{"compound": "oxidative-addition intermediate in the homogeneous gas reaction between IrCl3 and SiH2Cl2 that produces Ir(SiH2Cl)Cl4", "system": "triplet, with both the old and the new bonds, off the path", "method": "ωB97X-D3(BJ)", "entropy change from the isolated reactants at 298 K and 1 bar [J/(mol K)]": -164.6, "length of the extra iridium-hydrogen bond connecting the two reaction partners [angstrom]": 1.84, "Mayer bond order (MBO) of the additional Ir–H bond linking the reactants": 0.24, "Hirshfeld partial charge summed over the first reactant's atoms [e]": -0.28, "integrated spin density on the atoms of reactant 1": 1.80}
{"compound": "clean β-Si3N4(0001) surface", "system": "surface Si atom (bonded to 3 N and H; 0.4 Å below the adsorbate-free surface's top heavy atom) beside intact adsorbed Sn(NMe2)4, coverage = 0.67/nm2", "method": "HSE06 ΔSCF on r2SCAN+rVV10 geometries", "remark": "its lab check passed, but had no case like this; the surface is metastable, as it has a lower form", "EB(Si 2p3/2) (adsorbate-free surface E_vac = 0, calibrated to one experimental line) [eV]": 106.78, "silicon 2p3/2 core-electron binding energy shift (ΔCEBE) from the same level in the substrate [eV]": -0.04}
{"compound": "amorphous HfO2 with 6.7 OH per nm²", "system": "C atom (bonded to O and 3 C) of intact adsorbed tBuOH, coverage 0.84 per nm²", "method": "PBEsol ΔSCF on r2SCAN+rVV10 geometries", "remark": "its lab check passed, but had no case like this; one small patch, and a learned potential made the glass", "EB(C 1s) (adsorbate-free surface E_vac = 0, calibrated to one experimental line) [eV]": 291.88}
{"compound": "H2* + O* → OH* + H* on Ru(10-15) (8.9 O/nm² precoverage)", "system": "periodic surface cell of 1.35 square nanometres", "method": "rev-vdW-DF2", "remark": "this method missed its lab check on clean surfaces' barriers; the layer rearranges into a higher form than its reference, and a lower one may exist; the search may have missed a lower arrangement of the layer", "activation energy relative to the separately adsorbed reactants [eV]": 0.46}
{"compound": "gaseous InCl(OH2)", "system": "name: aquachloroindium", "method": "binary-encounter-Bethe (BEB) theory on G0W0 levels//ωB97X-D3(BJ)", "remark": "not checked against measurements", "energy of the electron-impact ionisation cross-section maximum [eV]": 72}
{"compound": "non-crystalline In–Ga–Zn oxide with [In]:[Ga]:[Zn] = 2:1:2", "system": "O atom (bonded to 2 In and 1 Ga; 3.36 Å from the defect) at an O vacancy (charge 0; the missing O was bonded to 2 Ga and 1 Zn; nearest metals Ga at 1.3 Å, Zn at 1.9 Å, Ga at 2.7 Å, Zn at 2.8 Å and In at 3.4 Å)", "method": "HSE06 on r2SCAN geometries", "remark": "such values missed their lab check; a learned potential made the glass; includes a lasting rearrangement of the glass", "electric quadrupole coupling constant C_Q of the O-17 nucleus [MHz]": 7.02}
{"compound": "amorphous In-Zn oxide (In:Zn = 1:2)", "system": "Zn atom (bonded to 5 O at 1.93 to 2.31 Å), defect-free, quenched sample 4", "method": "r2SCAN with semicore states", "remark": "such values missed their lab check; a learned potential made the glass", "⁶⁷Zn quadrupolar coupling constant C_Q [MHz]": -17.4}
{"compound": "SiO2/4H-SiC structure (polar faces) after nitridation", "system": "N atom (bonded to 4 Si at 1.80 to 1.92 Å; 4.2 Å from the defect's centre; 1.0 Å into the amorphous SiO2 from the interface at the Si face (0001) of 4H-SiC) at an O vacancy (charge +2; 3.9 Å into the amorphous SiO2 from the interface at the Si face (0001) of 4H-SiC) in a stack", "method": "r2SCAN ΔSCF on HSE06 geometries", "remark": "atoms' shifts narrowly missed their lab check; one small model of the interface; not converged with the cell's size", "N 1s CEBE (zero at EV of 4H-SiC, scale calibrated to one measured line) [eV]": 398.75}
{"compound": "amorphous In-Ga-O with In:Ga = 2:1", "system": "H atom (of a hydroxyl; nearest O at 0.967 and 2.19 Å; its O has In at 2.15 Å (which has 5 O), In at 2.30 Å (7 O), In at 2.56 Å (7 O)) at interstitial H (charge -1; as a hydroxyl; nearest metals In at 2.6 Å, In at 2.6 Å, Ga at 2.8 Å, Ga at 2.9 Å and In at 2.9 Å)", "method": "HSE06 on r2SCAN geometries", "remark": "such values missed their lab check, which had only other elements; a learned potential made the glass; it may ionize in a larger cell; metals trap two of the electrons, and in HSE06 such forms are almost never as stable as charge +1; includes a lasting rearrangement of the glass", "²H QCC (C_Q) [MHz]": 0.296, "EFG asymmetry parameter η": 0.04}
{"compound": "SiH3N(CH3)2 adsorbed on Ru/Si-terminated CsCl-type RuSi(110) precovered with 6.2 CO per nm²", "system": "0.97 nm² cell", "method": "RPBE//rev-vdW-DF2", "remark": "the same calculation in rev-vdW-DF2 missed its lab check on clean surfaces; the surface itself rearranges; an adsorbed state may be short-lived; it may split as it lands", "ΔE_ads relative to the clean surface (positive = weaker adsorption) [eV]": 1.25}
{"compound": "gaseous ClF2", "system": "name: chlorine difluoride", "method": "binary-encounter-Bethe (BEB) theory on G0W0 levels//ωB97X-D3(BJ)", "remark": "not checked against measurements", "electron collisional ionisation rate coefficient in a Maxwellian plasma with kT_e = 2 eV [m³/s]": 2.6e-17, "electron collisional ionisation rate coefficient in a Maxwellian plasma with kT_e = 3 eV [m³/s]": 3.7e-16, "electron collisional ionisation rate coefficient in a Maxwellian plasma with kT_e = 5 eV [m³/s]": 3.6e-15, "electron collisional ionisation rate coefficient in a Maxwellian plasma with kT_e = 10 eV [m³/s]": 2.6e-14}
{"compound": "gold dialuminide", "space_group": "No. 225", "system": "Zr-for-Al substitution (Zr_Al), element-rich limits at μi = μi(pure element) or where a vacancy formation energy reaches zero, other compounds neglected", "method": "optB86b-vdW on r2SCAN geometries", "remark": "not checked against measurements", "heat of solution of bulk zirconium at the Au-rich limit [eV]": 0.02, "heat of solution of bulk zirconium at the Al-rich limit [eV]": 0.68}
{"compound": "amorphous AlF3", "system": "ligand transfer F* + Zn(C2H5)2 → C2H5* + ZnF(C2H5), which hands C2H5 to a top Al atom (originally bonded to 5 F), in-plane supercell area: 1.39 nm2", "method": "ωB97M-V//r2SCAN+rVV10", "remark": "r2SCAN+rVV10 missed its lab check on barriers; a lower path may exist; one site of one small amorphous model; the barrier may be largely the molecule's release from another site; the saddle may be that of another motion", "ΔE‡ relative to the adsorbed state [eV]": 0.98, "ETS relative to the separated reactants [eV]": 0.01, "reverse reaction barrier with the products still adsorbed [eV]": 0.04}
{"compound": "the reaction Cu(acac)2* → Cu(CH3C(O)CHC(CH2)O)(acac)* + H* on Al-terminated θ-CuAl2(001) precovered with 1.6 CH3CH(CH2)CH3 per nm²", "system": "1.83 nm² cell, acac: acetylacetonate", "method": "RPBE//rev-vdW-DF2", "remark": "the surface itself rearranges; counts from the reactant's rearranged layer; the clean surface was searched harder than the layer; the clean surface's value is doubtful", "ETS(covered) − ETS(clean), both relative to the gas phase [eV]": 0.46}
{"compound": "amorphous Ga-Zn-O with Ga:Zn = 1:1", "system": "O atom (of a hydroxyl; neighbours Ga at 1.88 Å (which has 4 O), Ga at 1.90 Å (4 O); H at 1.003 Å; 1.0 Å from the defect) at interstitial H (charge +1; as a hydroxyl; nearest metals Ga at 2.4 Å, Ga at 2.5 Å, Zn at 2.8 Å, Zn at 2.8 Å and Ga at 3.0 Å)", "method": "DFT-r2SCAN", "remark": "such values missed their lab check; a learned potential made the glass", "electric quadrupole coupling constant C_Q of the O-17 nucleus [MHz]": 7.37, "EFG asymmetry parameter η": 0.35}
{"compound": "molybdenite (moly disulfide)", "space_group": "No. 194", "system": "vacancy–Ta complex (V_S–Ta_Mo), 2H polytype, at the measured lattice, charge -1, atom: S with 2 Mo at 2.38 Å and 1 Ta at 2.41 Å, 2.4 Å from the defect", "method": "HSE06 ΔSCF on r2SCAN geometries", "remark": "such values missed their lab check, which had only other elements", "S 2p XPS chemical shift relative to the defect-free host [eV]": -0.70}
{"compound": "elemental rhodium", "space_group": "No. 225", "system": "randomly placed Re atoms on Rh sites, defect-to-lattice-site ratio 2.9:100", "method": "DFT-PBEsol", "root mean square deviation (RMSD) of atomic positions from the lattice sites [angstrom]": 0.02, "max. principal strain vs. ideal crystal of equal volume, any cell, ±2 % points [%]": 0.1}
{"compound": "reaction IrCl(CO)3* → Ir(CO)3* + Cl* on Si-terminated IrSi(011) (axes b < a < c) precovered with 7.6 CH3 per nm²", "system": "periodic surface cell of 1.57 square nanometres", "method": "optB88-vdW//rev-vdW-DF2", "remark": "the same calculation in rev-vdW-DF2 missed its lab check on clean surfaces' barriers; an adsorbed state may be short-lived; the saddle has no imaginary mode on a rigid slab; the surface itself rearranges; the layer rearranges into a higher form than its reference, and a lower one may exist", "intrinsic activation energy of the surface step, from the adsorbed reactant [eV]": 1.40}
{"compound": "baddeleyite (zirconium(IV) oxide)", "system": "vacancy–Sr complex (V_O–Sr_Zr), charge -1, spin 1/2, on the O site with 3 Zr at a mean 2.09 Å, about C1 symmetry, nucleus: O with 4 Zr at 2.17 to 2.33 Å, 2.18 Å from the atom with the most spin", "method": "PBEsol on HSE06 geometries", "isotropic hyperfine interaction with the oxygen-17 nucleus [MHz]": -8.91, "axial component of the ¹⁷O hyperfine tensor, (A∥ − A_iso)/2 [MHz]": -4.12, "CQ(¹⁷O) [MHz]": 0.63, "local spin population from Voronoi analysis [electrons]": 0.075}
{"compound": "the reaction CH3C(O)2CHC(C)O* → CH3C(O)O* + CHC(C)O* on Ir(100)", "method": "harmonic transition-state theory on optB88-vdW//rev-vdW-DF2", "remark": "the same calculation in rev-vdW-DF2 missed its lab check on barriers", "lg(k_fwd/s⁻¹) at 200 °C": 5.5, "lg(k_fwd/s⁻¹) at 300 °C": 7.0, "lg(k_fwd/s⁻¹) at 400 °C": 8.0, "log₁₀(k_−1/s⁻¹), reverse step, per site with θ = 1 for each reacting adsorbate, T = 300 °C": -1.8}
{"compound": "O dangling bond (backed by one Ge) with added H near the interface of GeO2 on Ge(110)", "system": "a-GeO2 side of interface 1, d = 1.6 Å", "method": "DFT-HSE06", "remark": "one site in one model; a nearby site is lower; a lower state of another sort isn't counted; a lower structure may be missing; not checked against measurements", "binding energy Eb with respect to a free H atom (EF at the Ge CBM, Eb > 0 if bound) [eV]": 3.65}
{"compound": "wurtzite GaN", "space_group": "P63mc", "system": "Fe on Ga's site next to S on N's site, in its lowest form at each charge", "method": "DD-r2SCAN", "remark": "not checked against measurements", "relaxation volume at charge +1, Fermi level at the top of the valence band [Å3]": 13.2, "Ω_rel for q = +1 with EF at the conduction-band minimum [Å3]": 19.3, "rate of change of the formation energy with equibiaxial tensile strain in (001), charge +1, Fermi level at the top of the valence band [meV/%]": -317, "strain derivative of the defect formation energy under uniaxial tension along [100], charge state +1, Fermi level at the VBM [meV/%]": -107}
{"compound": "vanadium aluminium carbide", "space_group": "No. 194", "system": "Sc-for-vanadium substitution (Sc_V)", "method": "RPBE on r2SCAN geometries", "remark": "not checked against measurements", "dissolution energy of Sc with elemental bulk Sc and V as reference states [eV]": 0.52}
{"compound": "alpha-Al2O3", "space_group": "R-3c", "system": "Si on Al's site next to Zn on Al's site, charge -1, spin 1/2, about C1 symmetry, nucleus: O with 3 Al at 1.80 to 1.92 Å, 2.32 Å from the atom with the most spin", "method": "r2SCAN on HSE06 geometries", "remark": "this charge is never the stable one", "CQ(¹⁷O) [MHz]": 2.45, "local spin population from Voronoi analysis [electrons]": 0.080}
{"compound": "amorphous In-Zn-O with In:Zn = 1:1", "system": "O atom (bonded to 1 In and 3 Zn; 2.69 Å from the defect) at an O vacancy with one H 2.0 Å away (charge -1; as H on metal; the missing O was bonded to 3 In and 1 Zn; the metals nearest to the vacant site are Zn at 1.5 Å, In at 2.0 Å, In at 2.3 Å, In at 2.8 Å and In at 3.0 Å)", "method": "LAK on r2SCAN geometries", "remark": "such values missed their lab check; a learned potential made the glass; it may ionize in a larger cell; metals trap two of the electrons, and in HSE06 such forms are almost never as stable as charge +1", "electric quadrupole coupling constant C_Q of the O-17 nucleus [MHz]": -0.93}
{"compound": "Ge(100)-(2×1), with one H on each dimer atom", "system": "etch step (*Ge)2(*GeH)Ge• + CH3F(g) → (*Ge)2(*GeH)GeF + CH3(g) (the dangling bond taking F from CH3F), 1.28 nm² cell", "method": "HSE06-D3(BJ)//r2SCAN+rVV10", "remark": "not checked against measurements", "energy change on adsorption of the intact reactant (negative if bound) [eV]": -0.21, "reaction energy ΔEr (free reactants → free products) [eV]": 0.13, "adsorbed product complex energy with respect to the isolated reactants [eV]": -0.07, "desorption energy of the gas-phase product [eV]": 0.20}
{"compound": "gallium monophosphide", "system": "Pt interstitial (Pt_i)", "method": "DD-RSH-CAM", "remark": "a lower state may be missing; spin-orbit coupling matters here, and is left out; less sure for a partly filled d or f shell; a charge may not be stable; this method missed its lab check", "(+2/+1) charge transition level above the VBM [eV]": 0.09, "(+2/+1) charge transition level below the CBM [eV]": 2.23}
{"compound": "trinickel silicide", "space_group": "No. 221", "system": "interstitial Re (Re_i) diffusion", "method": "RPBE on r2SCAN geometries", "remark": "not checked against measurements", "barrier to migration parallel to the (001) plane [eV]": 1.03, "Em (3D) [eV]": 1.25, "formation energy of the highest transition state for Re migration, referenced to bulk Re [eV]": 5.52}
{"compound": "gas-phase reaction InH3(py) → InH3 + pyridine", "system": "py: pyridine", "method": "a collision-limit estimate on r2SCAN-D4//PBE0-D3(BJ)", "remark": "not checked against measurements", "maximum possible log10 k∞ at 200 °C, k∞ in s⁻¹": 7.5, "maximum possible log10 k∞ at 300 °C, k∞ in s⁻¹": 9.1, "maximum possible log10 k∞ at 400 °C, k∞ in s⁻¹": 10.2}
{"compound": "single interstitial Au atom in a-Al2O3", "system": "q = -1, ensemble mean over amorphous models, lowest-energy site in each", "method": "DFT-r2SCAN", "remark": "this method missed its lab check; a learned potential made the glass", "minimum interatomic distance to Au [angstrom]": 2.57}
{"compound": "gaseous Te(SH)2", "system": "name: bis(sulfanyl)tellurium", "method": "binary-encounter-Bethe (BEB) theory on G0W0 levels//ωB97X-D3(BJ)", "remark": "not checked against measurements", "energy of the electron-impact ionisation cross-section maximum [eV]": 56}
{"compound": "pristine Co(0001)", "system": "F atom (bonded to W, and to 2 Co of the surface) of intact adsorbed WF6, coverage = 1.19/nm2", "method": "r2SCAN ΔSCF on r2SCAN+rVV10 geometries", "remark": "not checked against measurements; partly dissociated, with a bond stretched by over 18%", "ΔBE(F 1s) vs. F bonded to W in WF6(g) (adsorbate-free surface work function Φ added) [eV]": -4.65, "F 1s BE shift, initial-state part (adsorbate-free surface WF added, reference: F bonded to W in gas-phase WF6) [eV]": -1.38, "electronic relaxation part of the work-function-corrected fluorine 1s XPS shift vs. F attached to W in WF6 vapour (Φ of the adsorbate-free surface added) [eV]": -3.27}